Calculated properties

1. OH-terminated α-Al₂O₃(1-102) with terminal and bridging OH densities of 4.1 and 4.1 nm⁻², respectively, surface Al atom (bonded to 5 O, and to C of the adsorbate; 1.4 Å below the adsorbate-free surface's top heavy atom) beside reacted AlMe3 (split into C2H6Al (on Al and O) and CH3 (on Al)), adsorbed at an areal density of 0.82/nm²: r2SCAN+rVV10 (remark: other products may be lower) shortest Al–O bond length 1.91 angstrom, longest Al-O bond distance 2.19 angstrom, Al–C bond length to the adsorbate 1.99 angstrom